Relaxed structures from a DFT study of these cases:
- AlCl3 adsorbed on a full inhibitor layer of butanethiol (bound by BuSH → C4H9S* + ½ H2; 5.9 per nm²) on bare Mo(110)
- the reaction AlCl3 → AlCl* + Cl* + Cl* at a full inhibitor layer of butanethiol (bound by BuSH → C4H9S* + ½ H2; 5.9 per nm²) on bare Mo(110)
- the reaction [C4H9S]* + AlCl3 → Cl* + [C4H9S]AlCl2 at a full inhibitor layer of butanethiol (bound by BuSH → C4H9S* + ½ H2; 5.9 per nm²) on bare Mo(110)
- the reaction AlCl3 → AlCl2* + Cl* at a full inhibitor layer of butanethiol (bound by BuSH → C4H9S* + ½ H2; 5.9 per nm²) on bare Mo(110)
- AlCl3 adsorbed on a full inhibitor layer of butanethiol (bound by BuSH → C4H9S* + ½ H2; 5.9 per nm²), less one molecule per cell, on bare Mo(110)
- the reaction [C4H9S]* + AlCl3 → Cl* + [C4H9S]AlCl2* at a full inhibitor layer of butanethiol (bound by BuSH → C4H9S* + ½ H2; 5.9 per nm²), less one molecule per cell, on bare Mo(110)
- the reaction AlCl3 → AlCl3* (between the inhibitors) at a full inhibitor layer of butanethiol (bound by BuSH → C4H9S* + ½ H2; 5.9 per nm²), less one molecule per cell, on bare Mo(110)
- the reaction AlCl3 → AlCl2* + Cl* at a full inhibitor layer of butanethiol (bound by BuSH → C4H9S* + ½ H2; 5.9 per nm²), less one molecule per cell, on bare Mo(110)

They can include metastable forms and reference structures, such as a clean host or a free molecule. Learned potentials proposed many of the starting structures, and made any amorphous part.

A slab (C36H81Mo88S9), relaxed in r2SCAN+rVV10 with the first 44 atoms held:
214
Lattice="12.9631 0 0 -6.1003 11.8623 0 0 0 27.5" pbc="T T F"
Mo 6.482 0 6
Mo 9.15 0.539 6
Mo 11.819 1.078 6
Mo 1.525 1.618 6
Mo 4.194 2.157 6
Mo 6.863 2.696 6
Mo 9.532 3.235 6
Mo -0.762 3.774 6
Mo 1.906 4.314 6
Mo 4.575 4.853 6
Mo 7.244 5.392 6
Mo -3.05 5.931 6
Mo -0.381 6.47 6
Mo 2.288 7.01 6
Mo 4.957 7.549 6
Mo 7.625 8.088 6
Mo -2.669 8.627 6
Mo 0 9.166 6
Mo 2.669 9.706 6
Mo 5.338 10.245 6
Mo -4.957 10.784 6
Mo -2.288 11.323 6
Mo 0 0 8.223
Mo 2.669 0.539 8.223
Mo 5.338 1.078 8.223
Mo 8.007 1.618 8.223
Mo 10.676 2.157 8.223
Mo 0.381 2.696 8.223
Mo 3.05 3.235 8.223
Mo 5.719 3.774 8.223
Mo 8.388 4.314 8.223
Mo -1.906 4.853 8.223
Mo 0.763 5.392 8.223
Mo 3.431 5.931 8.223
Mo 6.1 6.47 8.223
Mo 8.769 7.01 8.223
Mo -1.525 7.549 8.223
Mo 1.144 8.088 8.223
Mo 3.813 8.627 8.223
Mo 6.482 9.166 8.223
Mo -3.813 9.706 8.223
Mo -1.144 10.245 8.223
Mo 1.525 10.784 8.223
Mo 4.194 11.323 8.223
Mo 9.151 0.537 10.435
Mo 11.801 1.099 10.412
Mo 6.828 2.716 10.45
Mo 1.892 4.349 10.435
Mo 4.558 4.864 10.449
Mo -2.671 8.619 10.426
Mo 2.668 9.721 10.398
Mo 5.355 10.221 10.442
Mo -4.95 10.777 10.446
Mo 1.549 1.607 10.451
Mo 4.177 2.168 10.484
Mo 9.557 3.244 10.483
Mo -0.757 3.762 10.453
Mo 7.242 5.373 10.461
Mo 9.901 5.935 10.452
Mo -0.419 6.458 10.458
Mo 2.274 7.016 10.466
Mo 4.97 7.541 10.461
Mo 7.614 8.092 10.452
Mo 0.022 9.165 10.461
Mo -2.267 11.337 10.491
Mo 0.397 11.86 10.458
Mo 8.042 1.622 12.547
Mo 6.844 11.848 12.536
Mo 0.371 2.701 12.561
Mo 3.067 3.249 12.603
Mo 6.089 6.465 12.594
Mo 8.763 6.99 12.58
Mo -1.457 7.596 12.633
Mo 1.175 8.095 12.571
Mo 3.806 8.599 12.566
Mo -3.773 9.68 12.579
Mo -1.165 10.166 12.603
Mo 4.225 11.301 12.551
Mo 2.589 0.5 12.739
Mo 10.666 2.126 12.725
Mo 5.78 3.769 12.683
Mo 8.347 4.309 12.674
Mo 0.813 5.416 12.657
Mo 3.434 5.917 12.682
Mo 1.574 10.763 12.696
Mo 5.416 1.02 12.76
Mo -1.921 4.852 12.751
Mo 6.509 9.193 12.753
S 9.248 0.655 14.387
S 3.738 1.847 14.397
S -1.011 3.312 14.442
S -2.64 6.498 14.399
S 5.148 7.976 14.432
S -5.02 10.835 14.398
S -0.069 11.202 14.449
S 2.196 5.116 14.673
S 7.123 3.739 14.75
H 7.479 5.971 15.687
H 2.039 7.304 15.733
H 5.048 9.912 15.803
H -1.791 10.466 15.94
H 0.823 0.654 16.048
C 6.974 5.067 16.04
C 2.49 6.353 16.031
C 4.855 8.863 16.038
H 7.602 0.653 16.089
C 8.662 0.915 16.139
H 11.488 1.662 16.063
C 11.481 2.751 16.139
H 5.908 5.291 16.143
C -2.099 6.209 16.134
H -1.008 6.186 16.069
H 3.575 6.481 16.052
C -0.809 10.907 16.121
C -5.399 11.434 16.141
C 3.27 1.954 16.169
H 2.325 2.505 16.156
H 3.782 8.757 16.221
H 8.713 1.995 16.275
H 10.448 3.078 16.284
H 6.499 11.228 16.273
H -2.458 5.208 16.378
H 3.088 0.928 16.488
H 5.165 0.04 16.555
H 0.024 9.002 16.68
H 4.361 3.688 16.819
H 5.285 2.199 16.896
H -2.208 8.205 16.943
H 1.102 10.36 16.94
H 6.74 8.417 16.956
C 0.056 10.046 17.016
C 4.288 2.623 17.068
H 0.438 2.858 17.097
H -3.689 7.273 17.108
H -3.51 10.945 17.059
H 3.145 10.949 17.125
C 9.369 0.167 17.249
H 10.447 0.355 17.218
H -0.506 4.325 17.236
H 8.64 4.375 17.214
C -2.596 7.204 17.16
C 5.673 8.347 17.195
C -0.58 3.235 17.252
C 7.561 4.537 17.341
H 5.467 7.283 17.341
C -4.578 10.879 17.288
C 2.001 5.861 17.383
H -4.787 9.815 17.436
H 2.186 4.783 17.472
H 0.916 5.993 17.463
H 7.134 3.549 17.551
H 7.744 6.434 18.341
H 5.569 10.179 18.306
H 1.419 0.861 18.379
H 3.779 6.426 18.44
H 2.542 7.664 18.418
C 3.873 2.424 18.524
C 7.323 5.445 18.541
C 2.698 6.586 18.531
C -2.159 6.731 18.548
C 5.348 9.119 18.468
H -1.473 9.879 18.507
C -0.419 10.169 18.46
H 7.743 0.382 18.641
C 8.813 0.618 18.602
H 11.806 1.681 18.617
C -1.105 2.775 18.608
H -1.063 6.74 18.593
H 4.268 9.066 18.639
C -4.87 11.661 18.571
H 3.755 1.35 18.706
H 8.881 1.71 18.661
H 2.881 2.866 18.675
H 10.825 3.127 18.728
H 6.245 5.605 18.654
H -2.447 5.678 18.654
H -0.388 11.227 18.751
H -5.937 11.586 18.805
H 0.344 8.282 19.192
H 5.837 2.537 19.414
H 4.971 4.074 19.403
C 0.395 9.343 19.441
H 1.448 9.637 19.414
C 4.853 2.996 19.533
H 7.161 8.606 19.537
H -2.982 11.278 19.573
H 0.771 2.91 19.686
H -3.822 7.504 19.7
C -2.731 7.524 19.713
H -2.419 8.568 19.682
C 6.081 8.616 19.702
C 9.518 0.001 19.803
H 10.583 0.25 19.805
C -0.26 3.262 19.774
H -0.232 4.354 19.803
H 8.972 4.73 19.761
C 7.893 4.887 19.838
H 3.34 10.775 19.799
C -4.054 11.206 19.772
C 2.237 6.136 19.909
H 5.779 7.595 19.949
H 1.164 6.296 20.042
H -4.271 10.167 20.028
H 7.44 3.926 20.085
H 2.428 5.069 20.056
H 0.04 9.464 20.466
H 4.521 2.817 20.558
H 5.882 9.246 20.571
H -4.271 11.818 20.65
H 9.09 0.363 20.74
H -0.653 2.91 20.73
H 7.718 5.564 20.678
H 2.753 6.682 20.701
H -2.405 7.109 20.669

A slab (AlC36Cl3H81Mo88S9), relaxed in r2SCAN+rVV10 with the first 44 atoms held:
218
Lattice="12.9631 0 0 -6.1003 11.8623 0 0 0 30" pbc="T T F"
Mo 6.482 0 6
Mo 9.15 0.539 6
Mo 11.819 1.078 6
Mo 1.525 1.618 6
Mo 4.194 2.157 6
Mo 6.863 2.696 6
Mo 9.532 3.235 6
Mo -0.762 3.774 6
Mo 1.906 4.314 6
Mo 4.575 4.853 6
Mo 7.244 5.392 6
Mo -3.05 5.931 6
Mo -0.381 6.47 6
Mo 2.288 7.01 6
Mo 4.957 7.549 6
Mo 7.625 8.088 6
Mo -2.669 8.627 6
Mo 0 9.166 6
Mo 2.669 9.706 6
Mo 5.338 10.245 6
Mo -4.957 10.784 6
Mo -2.288 11.323 6
Mo 0 0 8.223
Mo 2.669 0.539 8.223
Mo 5.338 1.078 8.223
Mo 8.007 1.618 8.223
Mo 10.676 2.157 8.223
Mo 0.381 2.696 8.223
Mo 3.05 3.235 8.223
Mo 5.719 3.774 8.223
Mo 8.388 4.314 8.223
Mo -1.906 4.853 8.223
Mo 0.763 5.392 8.223
Mo 3.431 5.931 8.223
Mo 6.1 6.47 8.223
Mo 8.769 7.01 8.223
Mo -1.525 7.549 8.223
Mo 1.144 8.088 8.223
Mo 3.813 8.627 8.223
Mo 6.482 9.166 8.223
Mo -3.813 9.706 8.223
Mo -1.144 10.245 8.223
Mo 1.525 10.784 8.223
Mo 4.194 11.323 8.223
Mo 9.138 0.533 10.431
Mo 11.799 1.112 10.399
Mo 6.843 2.721 10.4
Mo 1.914 4.315 10.425
Mo 4.536 4.867 10.409
Mo 7.263 5.374 10.449
Mo -0.401 6.457 10.416
Mo 4.985 7.556 10.448
Mo 7.612 8.093 10.422
Mo -2.685 8.635 10.416
Mo 2.665 9.713 10.446
Mo 5.346 10.211 10.443
Mo -4.963 10.782 10.424
Mo 6.474 0.006 10.494
Mo 1.551 1.625 10.475
Mo 4.168 2.144 10.475
Mo 9.56 3.259 10.53
Mo -0.759 3.765 10.483
Mo 9.906 5.912 10.475
Mo 2.299 7.042 10.467
Mo 0.033 9.198 10.511
Mo -2.273 11.339 10.512
Mo 8.065 1.615 12.534
Mo 5.714 3.754 12.524
Mo 8.787 6.913 12.55
Mo -3.78 9.601 12.53
Mo 4.281 11.312 12.505
Mo -6.088 11.857 12.511
Mo 0.354 2.682 12.593
Mo 0.857 5.391 12.599
Mo 3.488 5.926 12.579
Mo 6.094 6.466 12.571
Mo -1.502 7.601 12.597
Mo 1.122 8.034 12.606
Mo 5.429 1.08 12.684
Mo 10.679 2.087 12.734
Mo 3.067 3.201 12.741
Mo 3.865 8.592 12.723
Mo -1.169 10.261 12.666
Mo 2.563 0.541 12.76
Mo 8.245 4.257 12.787
Mo 6.545 9.204 12.764
Mo -1.854 4.896 12.899
Mo 1.623 10.838 12.886
S 9.211 0.496 14.374
S -5.194 10.79 14.436
S 6.806 3.052 14.522
S -1.077 3.181 14.531
S 2.32 4.915 14.476
S 9.356 5.586 14.489
S 5.413 7.841 14.49
Cl -2.312 9.03 14.526
S -0.164 11.424 14.488
Al -0.339 6.445 14.556
Cl 2.189 9.02 14.608
S 3.421 1.768 14.713
H 3.945 6.02 15.81
H 2.417 6.91 15.785
H -0.073 0.535 15.94
C 2.868 5.931 15.941
H 8.154 7.006 15.933
H 5.865 10.914 15.887
H 5.128 3.987 15.965
C 6.218 3.956 16.049
H 6.607 4.973 15.966
C 9.138 6.546 16.049
H -3.08 7.335 15.972
H -1.933 11.213 16.049
C 6.876 11.311 15.994
H 7.577 0.516 16.086
C 8.655 0.646 16.149
H 10.97 1.69 16.128
H 1.852 2.992 16.082
H 1.551 1.258 16.151
C 2.325 2.015 16.193
C 11.14 2.765 16.176
H 10.173 3.275 16.161
C -0.854 11.299 16.193
C 5.207 8.276 16.311
H 8.846 1.683 16.409
H 4.132 8.436 16.424
H 5.703 9.234 16.42
H 5.451 0.415 16.634
H -0.515 9.215 16.573
Cl -0.447 6.671 16.692
H 2.997 10.526 16.874
C -0.315 10.174 17.046
H 0.773 10.248 17.14
H 1.501 4.894 17.23
H 6.748 7.019 17.166
H 7.741 9.748 17.191
C -5.355 10.838 17.233
H -4.34 11.252 17.232
C 3.164 11.569 17.165
H 4.25 11.708 17.217
H 6.284 2.22 17.309
H 7.767 3.144 17.291
C 6.676 3.243 17.306
H 10.255 5.257 17.334
C 2.485 5.364 17.294
H -0.069 2.571 17.394
H 3.986 2.6 17.424
C -1.018 3.114 17.409
H -0.77 4.179 17.425
C 9.316 5.814 17.358
H 5.135 6.383 17.362
C 5.715 7.307 17.366
C 3.136 1.911 17.474
H 8.512 5.093 17.521
H 3.57 0.91 17.556
H 3.192 4.582 17.586
H 1.827 7.28 18.004
H -2.808 7.551 18.291
H -2.046 10.063 18.317
C 2.437 6.449 18.37
C -0.965 10.215 18.431
H -0.166 0.443 18.51
H 3.437 6.848 18.535
C 9.372 6.818 18.51
C 6.897 11.23 18.524
H 1.46 11.71 18.472
C 2.545 11.84 18.539
H 10.872 1.682 18.602
C 6.271 3.947 18.592
H 5.183 4.073 18.62
H 6.684 4.958 18.589
H 8.433 7.38 18.556
H 5.915 10.751 18.552
C 2.322 2.18 18.734
C 11.152 2.739 18.662
H 1.849 3.163 18.677
H 10.21 3.301 18.666
C 5.631 7.987 18.737
H 8.799 1.03 18.799
H 1.505 1.459 18.779
H 4.674 8.514 18.81
H 6.395 8.763 18.774
H -0.846 11.221 18.857
H -0.531 8.17 19.014
C -0.394 9.183 19.395
H 2.979 9.894 19.39
H 0.84 5.591 19.546
H 0.678 9.338 19.538
C 3.099 10.951 19.643
C 1.865 5.942 19.686
H 7.838 3.126 19.842
C 6.747 3.205 19.833
H -2.334 5.662 19.836
H 7.89 9.79 19.815
C -5.268 10.865 19.769
H 4.164 11.134 19.803
H -4.297 11.366 19.771
H 6.345 2.189 19.862
C 9.654 6.156 19.851
C 5.793 7.08 19.95
C 3.151 2.083 20.007
H -0.177 2.351 20.04
H 3.921 2.857 20.038
C -1.062 2.986 19.965
H -0.726 4.022 20.04
H 5.053 6.275 19.956
H 6.782 6.62 19.983
H 3.657 1.116 20.076
H 2.451 5.108 20.082
H 8.903 5.396 20.086
H 1.848 6.729 20.444
H -0.874 9.245 20.374
H 2.584 11.126 20.59
H 6.441 3.714 20.75
H -3.303 6.883 20.665
H 7.17 11.149 20.683
H 11.266 2.779 20.83
H 2.529 2.199 20.899
H 5.668 7.654 20.87

A slab (C32ClH72Mo88S8), relaxed in r2SCAN+rVV10 with the first 44 atoms held:
201
Lattice="12.9631 0 0 -6.1003 11.8623 0 0 0 30" pbc="T T F"
Mo 6.482 0 6
Mo 9.15 0.539 6
Mo 11.819 1.078 6
Mo 1.525 1.618 6
Mo 4.194 2.157 6
Mo 6.863 2.696 6
Mo 9.532 3.235 6
Mo -0.762 3.774 6
Mo 1.906 4.314 6
Mo 4.575 4.853 6
Mo 7.244 5.392 6
Mo -3.05 5.931 6
Mo -0.381 6.47 6
Mo 2.288 7.01 6
Mo 4.957 7.549 6
Mo 7.625 8.088 6
Mo -2.669 8.627 6
Mo 0 9.166 6
Mo 2.669 9.706 6
Mo 5.338 10.245 6
Mo -4.957 10.784 6
Mo -2.288 11.323 6
Mo 0 0 8.223
Mo 2.669 0.539 8.223
Mo 5.338 1.078 8.223
Mo 8.007 1.618 8.223
Mo 10.676 2.157 8.223
Mo 0.381 2.696 8.223
Mo 3.05 3.235 8.223
Mo 5.719 3.774 8.223
Mo 8.388 4.314 8.223
Mo -1.906 4.853 8.223
Mo 0.763 5.392 8.223
Mo 3.431 5.931 8.223
Mo 6.1 6.47 8.223
Mo 8.769 7.01 8.223
Mo -1.525 7.549 8.223
Mo 1.144 8.088 8.223
Mo 3.813 8.627 8.223
Mo 6.482 9.166 8.223
Mo -3.813 9.706 8.223
Mo -1.144 10.245 8.223
Mo 1.525 10.784 8.223
Mo 4.194 11.323 8.223
Mo 9.156 0.516 10.441
Mo 6.874 2.692 10.441
Mo -0.781 3.799 10.44
Mo 4.574 4.865 10.426
Mo 7.268 5.376 10.426
Mo -3.054 5.966 10.439
Mo -0.396 6.485 10.442
Mo 2.307 6.967 10.447
Mo 4.96 7.547 10.448
Mo 7.587 8.079 10.429
Mo 0 9.14 10.441
Mo 2.639 9.714 10.409
Mo -2.291 11.317 10.387
Mo 11.84 1.107 10.465
Mo 1.525 1.617 10.456
Mo 4.193 2.158 10.479
Mo 9.537 3.225 10.468
Mo 1.904 4.31 10.506
Mo -2.681 8.625 10.495
Mo 5.337 10.255 10.471
Mo -4.972 10.767 10.478
Mo 0.372 11.857 10.493
Mo 1.131 8.059 12.528
Mo 3.794 8.651 12.542
Mo 2.658 0.448 12.613
Mo 5.386 1.108 12.582
Mo 10.596 2.081 12.626
Mo 3.156 3.305 12.615
Mo 5.722 3.771 12.622
Mo 8.412 4.329 12.598
Mo -1.847 4.846 12.579
Mo 6.141 6.455 12.551
Mo -3.879 9.658 12.554
Mo -1.254 10.269 12.646
Mo 1.545 10.783 12.648
Mo 4.149 11.315 12.576
Mo 6.847 11.808 12.644
Mo 7.989 1.596 12.674
Mo 0.309 2.732 12.731
Mo 0.818 5.408 12.661
Mo 8.786 6.982 12.659
Mo 3.432 5.994 12.822
Mo -1.551 7.557 12.759
Mo 6.418 9.172 12.793
S 1.965 2.024 14.284
S 4.949 7.535 14.329
S 0.253 9.362 14.317
S 7.215 3.106 14.399
S -1.358 3.388 14.448
Cl 4.435 0.027 14.563
S 2.029 5.31 14.785
S -2.984 6.963 14.762
S 6.832 10.693 14.79
H 11.093 0.235 15.501
H -2.938 9.279 15.526
H 4.539 10.394 15.561
H 2.114 7.549 15.742
H 8.447 8.528 15.753
C 5.336 11.104 15.81
H 0.534 6.783 15.913
C -3.442 8.371 15.875
H -1.01 5.134 15.999
C 1.609 6.619 16.015
C 1.635 1.975 16.088
C -1.554 4.195 16.119
H 10.345 4.442 16.147
C -0.017 9.583 16.138
H 0.61 1.608 16.157
C 7.411 3.541 16.189
H 7.894 4.523 16.201
C 5.038 7.765 16.159
H -1.003 10.036 16.228
H 1.161 11.369 16.217
H 5.583 8.7 16.274
H 1.674 3.032 16.36
H 6.741 6.521 16.517
H 4.009 7.91 16.497
H 2.442 0.078 16.624
H 9.206 2.449 16.643
H 6.386 3.653 16.554
H -0.045 8.58 16.56
H 3.614 1.39 16.696
H 2.025 9.917 16.673
H 5.202 5.716 16.798
C 1.063 10.43 16.773
C 2.576 1.124 16.914
H 7.736 1.527 16.861
C 5.733 6.666 16.923
C 8.174 2.52 17.003
H -0.038 3.254 17.308
C -3.094 8.043 17.315
C 5.69 11.07 17.291
C -1.105 3.461 17.36
H 3.021 5.846 17.443
C 1.963 6.135 17.41
H -2.024 7.813 17.398
H 11.352 2.492 17.45
H 6.395 10.253 17.486
H 12.328 0.126 17.561
H 1.397 5.217 17.617
H -3.622 7.127 17.615
H 3.989 9.945 17.942
H -2.969 10.096 17.922
H 3.734 11.676 17.937
H 6.014 0.835 17.999
H -1.286 11.416 17.98
H -4.526 9.367 18.223
C 0.753 10.71 18.247
C 4.468 10.901 18.184
H 2.258 8.063 18.322
C -3.448 9.175 18.272
C 2.32 1.302 18.415
H 2.57 3.468 18.449
H -0.929 5.307 18.448
C 5.804 7.061 18.398
C -0.354 11.737 18.447
C 8.134 2.919 18.477
C 1.678 7.151 18.509
H 0.623 7.449 18.462
H 6.366 7.999 18.483
H 1.241 1.29 18.612
H 8.524 3.936 18.57
C -1.356 4.308 18.609
H 10.533 4.46 18.749
H 0.478 9.774 18.746
H 1.667 11.053 18.739
H 4.027 2.56 18.84
H 7.088 2.975 18.8
H 4.791 7.284 18.755
H 2.734 0.442 18.949
C 2.941 2.58 18.966
H 7.465 5.804 18.973
H 9.933 1.87 19.076
H 5.887 5.06 19.224
C 6.438 6.002 19.283
H 8.447 1.003 19.443
C 8.901 1.994 19.407
H 5.543 0.043 19.507
H 0.341 3.588 19.745
C -3.028 8.887 19.706
C 4.81 10.941 19.666
H -1.945 8.743 19.771
H 11.366 0.034 19.942
C -0.742 3.686 19.855
C 1.991 6.612 19.898
H 5.524 10.152 19.917
H -1.143 2.687 20.039
H 2.731 2.706 20.031
H 3.033 6.287 19.968
H 1.363 5.748 20.129
H -3.504 7.975 20.077
H 6.459 6.315 20.33
H 3.924 10.799 20.29
H 8.923 2.386 20.426
H -3.298 9.703 20.379
H -0.935 4.29 20.744
H 1.823 7.365 20.67

A molecule (AlC4Cl2H9S), relaxed in r2SCAN+rVV10:
17
AlC4Cl2H9S
C 0.294 -1.528 2.086
C 0.308 -0.163 1.413
C -0.67 -0.081 0.25
C -0.716 1.272 -0.437
S 0.886 1.768 -1.217
H -0.699 -1.767 2.473
H 0.569 -2.314 1.379
H 0.996 -1.57 2.919
H 1.316 0.065 1.055
H 0.058 0.614 2.144
H -0.439 -0.857 -0.489
H -1.683 -0.298 0.612
H -0.914 2.067 0.284
H -1.498 1.306 -1.193
Al 0.765 0.801 -3.129
Cl -0.93 -0.274 -3.694
Cl 2.355 0.959 -4.457

A slab (AlC32Cl3H72Mo88S8), relaxed in r2SCAN+rVV10 with the first 44 atoms held:
204
Lattice="12.9631 0 0 -6.1003 11.8623 0 0 0 30" pbc="T T F"
Mo 6.482 0 6
Mo 9.15 0.539 6
Mo 11.819 1.078 6
Mo 1.525 1.618 6
Mo 4.194 2.157 6
Mo 6.863 2.696 6
Mo 9.532 3.235 6
Mo -0.762 3.774 6
Mo 1.906 4.314 6
Mo 4.575 4.853 6
Mo 7.244 5.392 6
Mo -3.05 5.931 6
Mo -0.381 6.47 6
Mo 2.288 7.01 6
Mo 4.957 7.549 6
Mo 7.625 8.088 6
Mo -2.669 8.627 6
Mo 0 9.166 6
Mo 2.669 9.706 6
Mo 5.338 10.245 6
Mo -4.957 10.784 6
Mo -2.288 11.323 6
Mo 0 0 8.223
Mo 2.669 0.539 8.223
Mo 5.338 1.078 8.223
Mo 8.007 1.618 8.223
Mo 10.676 2.157 8.223
Mo 0.381 2.696 8.223
Mo 3.05 3.235 8.223
Mo 5.719 3.774 8.223
Mo 8.388 4.314 8.223
Mo -1.906 4.853 8.223
Mo 0.763 5.392 8.223
Mo 3.431 5.931 8.223
Mo 6.1 6.47 8.223
Mo 8.769 7.01 8.223
Mo -1.525 7.549 8.223
Mo 1.144 8.088 8.223
Mo 3.813 8.627 8.223
Mo 6.482 9.166 8.223
Mo -3.813 9.706 8.223
Mo -1.144 10.245 8.223
Mo 1.525 10.784 8.223
Mo 4.194 11.323 8.223
Mo 9.146 0.543 10.447
Mo 11.792 1.096 10.425
Mo 1.537 1.595 10.448
Mo 6.836 2.722 10.441
Mo 1.887 4.338 10.442
Mo 7.256 5.375 10.434
Mo -3.055 5.947 10.441
Mo 7.606 8.093 10.449
Mo 2.651 9.727 10.434
Mo 5.362 10.221 10.428
Mo -2.306 11.339 10.428
Mo 0.393 11.846 10.436
Mo 4.185 2.161 10.462
Mo 9.544 3.229 10.461
Mo -0.771 3.773 10.465
Mo 4.549 4.859 10.464
Mo -0.379 6.472 10.481
Mo 2.299 7 10.456
Mo 4.966 7.546 10.452
Mo -2.658 8.615 10.458
Mo 0.011 9.165 10.463
Mo -4.952 10.779 10.463
Mo 7.99 1.607 12.546
Mo 5.325 1.05 12.572
Mo 0.373 2.651 12.569
Mo 3.086 3.255 12.606
Mo 8.401 4.327 12.647
Mo -1.933 4.799 12.592
Mo 6.141 6.471 12.572
Mo 8.788 6.975 12.636
Mo 1.139 8.061 12.623
Mo 3.825 8.66 12.551
Mo -3.8 9.692 12.57
Mo -1.132 10.244 12.575
Mo 4.23 11.282 12.572
Mo 6.846 11.852 12.579
Mo 10.66 2.116 12.697
Mo 5.77 3.757 12.709
Mo 0.823 5.414 12.662
Mo 3.421 5.911 12.69
Mo -1.536 7.554 12.712
Mo 6.496 9.155 12.72
Mo 1.537 10.8 12.747
Mo 2.645 0.512 12.785
S 9.148 0.519 14.341
S -0.414 4.065 14.348
S 4.763 7.386 14.33
S 3.993 1.946 14.389
S 0.199 9.481 14.412
S -4.87 10.985 14.419
S -2.849 6.709 14.648
S 7.246 3.658 14.698
H 7.346 5.921 15.617
H -2.668 8.907 15.675
H 1.865 4.611 15.924
H 0.927 0.845 16.022
C 7.188 4.927 16.047
H 0.342 11.23 15.994
H 4.106 3.563 16.098
C -2.933 7.918 16.058
C 0.199 10.156 16.141
C 9.183 0.655 16.188
C 3.979 2.479 16.177
C -0.22 4.2 16.183
C 4.598 7.407 16.168
C -5.078 11.626 16.164
H 11.285 1.078 16.256
H 10.255 2.499 16.4
H 0.925 6.008 16.402
H 3.533 7.556 16.365
H -3.979 7.94 16.384
H 6.473 8.428 16.379
H 8.228 1.112 16.461
H 6.024 1.981 16.542
H 2.969 2.272 16.542
H -0.205 3.167 16.535
H 6.177 4.873 16.463
H 4.893 6.41 16.5
H -0.814 9.994 16.519
H 6.924 11.232 16.504
H -1.125 4.688 16.55
C 1.045 4.933 16.578
H 5.065 9.463 16.575
H 2.232 9.645 16.591
H -2.991 11.508 16.645
H 3.113 11.489 16.553
C 10.358 1.453 16.71
H 9.218 4.699 16.682
H -0.978 7.435 16.774
C 5.464 8.468 16.814
C 5.057 1.867 17.047
C 8.215 4.577 17.109
C 1.245 9.573 17.064
C -3.954 11.268 17.111
H 4.886 0.792 17.169
C -2.007 7.432 17.157
H 1.06 8.503 17.221
H -3.951 10.188 17.284
H 8.115 3.514 17.365
H -2.244 6.386 17.381
H 3.433 5.346 17.609
C 1.413 4.641 18.032
H 8.219 6.467 18.143
C 10.435 1.341 18.233
H 1.524 3.559 18.155
H -1.869 9.286 18.245
H 1.338 11.388 18.205
H 2.107 1.218 18.274
H 5.282 3.62 18.268
C 5.549 8.261 18.325
C 2.007 0.14 18.446
H -0.423 1.809 18.445
C 5.103 2.547 18.415
C 2.714 5.322 18.431
C 8.074 5.406 18.381
C 1.236 10.315 18.4
H 10.532 0.282 18.5
H 5.978 7.274 18.518
C -2.078 8.232 18.451
H 7.396 9.35 18.621
H 9.483 1.671 18.666
H -1.492 3.197 18.658
H 0.603 4.941 18.706
H 4.54 8.238 18.749
H 7.048 5.314 18.758
H 2.589 6.353 18.773
H -3.103 8.199 18.84
H -5.106 11.854 18.835
H 7.161 2.06 18.877
C 11.578 2.129 18.854
H 4.122 2.457 18.899
H 3.318 10.046 18.915
H 0.256 10.186 18.873
H 5.946 10.322 18.88
C 6.379 9.327 19.023
H 10.079 5.057 19.13
H -0.082 7.723 19.129
H -2.062 11.61 19.105
H 3.274 4.698 19.159
C 6.173 1.989 19.341
C 2.332 9.867 19.351
C 9.044 4.981 19.474
C -1.109 7.714 19.505
C -3.083 11.552 19.492
H 5.991 0.937 19.571
H 2.253 8.8 19.576
H 8.872 3.94 19.762
H -1.344 6.684 19.786
H -3.264 10.518 19.79
H 11.616 1.99 19.937
H 6.447 9.144 20.098
H 6.205 2.538 20.284
H 2.285 10.405 20.3
H 2.966 0.313 20.387
H 8.943 5.597 20.369
H -1.131 8.317 20.415
Al 3.056 5.158 21.076
Cl 5.094 5.613 21.142
Cl 2.45 3.173 21.327
Cl 1.672 6.643 21.533
